DFT results

Within PBE+D3, the neutral Mg vacancy (V_Mg) in MgGaInO₄ (space group R3m, rhombohedral) (vs. pure elements, 28 atoms/cell) (remark: doubtful: it includes the strain energy of another functional's geometry) is found to have a ΔEf of 9.30 eV.